Simulation summary

* In-doped Si (Fd-3m, 3.9×10²⁰ cm⁻³, 0.781 at.% substitutional In), periodic dopants in charge state q = 0, undoped lattice parameters from r2SCAN, w/o SOC: LAK on r2SCAN geometries (remark: not checked against measurements) spectral weight kept by the unfolded band (at the Fermi surface) 65 %, share of the band on In (at the Fermi surface) 10 %, share of the band on the replaced atom before doping (at the Fermi surface) 0.8 %
* Tl-substituted Si3Ge (P-4m2, 4.17% of the Si sublattice, dopant concentration 1.5×10²¹ cm⁻³), ordered alloy, neutral dopants (periodic supercell), site neighbored by 2 Si and 2 Ge, pristine r2SCAN lattice, site symmetry mm2, spin-orbit coupling excluded: r2SCAN (remark: not checked against measurements; another form is close in energy, and other methods may prefer it; the band is ill-defined at some k-points) spectral weight kept by the unfolded band (at the Fermi surface) 63 %, share of the band on Tl (at the Fermi surface) 12 %, share of the band on the replaced atom before doping (at the Fermi surface) 2.8 %